In for Ge in the film (site 17, with 5 Ti, 1 Ge and 3 Si as neighbours) at a contact of amorphous Ti0.50(Si,Ge)0.50 on Si0.5Ge0.5, wide sample 3 by HSE06 (VASP, unrelaxed) → energy of segregation from the bulk 0.0895 eV, change in electron Schottky barrier height -0.00321 eV
As for Si in plane 5 (site 1, with 4 Si as neighbours) at a contact of amorphous Ti0.50Si0.50 on Si, sample 23 by r2SCAN (VASP, relaxed) → energy of segregation from the bulk -0.286 eV, change in electron Schottky barrier height -0.876 eV, dopant-induced volume change 1.82 Å³
Sn for Si in plane 2 (site 4, with 2 Ti and 3 Si as neighbours) at a contact of amorphous Ti0.50Si0.50 on Si, sample 23 by PET-MAD (a learned potential, unrelaxed) → energy of segregation from the bulk -1.07 eV
Al in a void of the film (site 2, with 4 Ge and 1 Si as neighbours) at a contact of amorphous Ti0.50(Si,Ge)0.50 on Si0.5Ge0.5, sample 11 by PET-MAD (a learned potential, unrelaxed) → energy of segregation from the bulk 0.3 eV
indium dopant replacing silicon at site 1 of atomic plane 2 (coordinated by 4 Si) at the interface between silicon and amorphous Ti₀.₃₃Si₀.₆₇, sample 2 by r2SCAN (VASP, relaxed, force limit: 0.01, spin orbit: False) → energy of segregation from the bulk -0.516 eV, change in electron Schottky barrier height 0.0919 eV, dopant-induced volume change 8.90 Å³
arsenic dopant replacing silicon at site 1 of atomic plane 2 (coordinated by 4 Si) at the interface between silicon and amorphous Pt₀.₅₀Si₀.₅₀, sample 2 by r2SCAN (VASP, relaxed, spin orbit: False) → energy of segregation from the bulk -0.896 eV, change in electron Schottky barrier height -0.348 eV, dopant-induced volume change 4.07 Å³
S in a void of the film (site 1, with 6 Si as neighbours) at a contact of amorphous Ti0.50Si0.50 on Si, wide sample 9 by r2SCAN (VASP, relaxed) → energy of segregation from the bulk -1.57 eV, change in electron Schottky barrier height -0.085 eV, dopant-induced volume change 5.60 Å³
C for Ge in the film (site 3, with 1 Ni and 3 Ge as neighbours) at a contact of amorphous Ni0.50Ge0.50 on Ge, sample 1 by r2SCAN (VASP, relaxed) → energy of segregation from the bulk -0.644 eV, change in electron Schottky barrier height 0.0125 eV, dopant-induced volume change -19.0 Å³
P-doped a-Ni₀.₅₀Si₀.₅₀/Si contact sample 2 (dopant on Si site 4, layer 2, coordination: 1 Ni + 4 Si) by PET-MAD (a learned potential, unrelaxed) → energy of segregation from the bulk -0.153 eV
As_Ge substitutional defect with 4 Ti, 1 Ge and 1 Si neighbours in the a-Ti₀.₆₂(Si,Ge)0.38 contact layer on Si₀.₅Ge₀.₅ (site 2 of sample 2) by PET-MAD (a learned potential, unrelaxed) → energy of segregation from the bulk -0.898 eV
substitutional Se on Si site 2 (2 Ge and 2 Si neighbours) in plane 2 of the a-Ti₀.₅₀(Si,Ge)0.50/Si₀.₅Ge₀.₅ contact (wide sample 7) by r2SCAN (VASP, relaxed) → energy of segregation from the bulk -1.65 eV, change in electron Schottky barrier height -0.196 eV, dopant-induced volume change 7.86 Å³
Sb-for-Ge substitution at plane 4, site 3 (1 Ge + 3 Si coordination) in a-Ti₀.₅₀(Si,Ge)0.50-on-Si₀.₅Ge₀.₅ contact sample 4 by r2SCAN (VASP, relaxed) → energy of segregation from the bulk -0.407 eV, change in electron Schottky barrier height -0.496 eV, dopant-induced volume change 9.27 Å³
substitutional Se on Si site 8 (7 Ti and 3 Si neighbors) in the film of the amorphous Ti₀.₅₀Si₀.₅₀/Si contact (sample 17) by r2SCAN (VASP, relaxed) → energy of segregation from the bulk -1.21 eV, change in electron Schottky barrier height -0.0347 eV, dopant-induced volume change 3.29 Å³
B-doped a-Ti₀.₅₀Si₀.₅₀/Si contact sample 11 (dopant on Si site 1, layer 2, coordination: 1 Ti + 4 Si) by HSE06+SOC → energy of segregation from the bulk -0.688 eV, change in electron Schottky barrier height 0.101 eV
substitutional Al on Si site 5 (6 Ti and 2 Si neighbors) in the film of the amorphous Ti₀.₆₂Si₀.₃₈/Si contact (sample 1) by HSE06+SOC → energy of segregation from the bulk -1.04 eV, change in electron Schottky barrier height 0.0414 eV
substitutional In on Si site 4 (4 Mo and 2 Si neighbors) in the film of the amorphous Mo₀.₃₃Si₀.₆₇/Si contact (sample 3) by PET-MAD (a learned potential, unrelaxed) → energy of segregation from the bulk -0.102 eV